* MoN (molybdenum mononitride) (space group No. 62), F at an interstitial site, F2 partial pressure of 1 bar, provided no compound precipitates: PBEsol on rescaled r2SCAN geometries (remark: not checked against measurements; the defect's cell may have distorted, which slightly raises its energy) log10 of the solubility in F atoms per host atom (100 °C) -36.6, log10 of the solubility in F atoms per host atom (400 °C) -22.5, log10 of the solubility in F atoms per host atom (800 °C) -16.0